Calculated properties

Pt3Ni2Al(010) surface (Cmmm, No. 65), 11.6 Å film by DFT-PBEsol -> work function Φ 5.24 eV
Fe3Co4Pt (I4/mmm, No. 139), neutral iron-on-cobalt antisite (Fe_Co), 32-atom cell, from the pure elements by MACE-MPA-0 (machine-learned potential) -> formation energy E_f -0.02 eV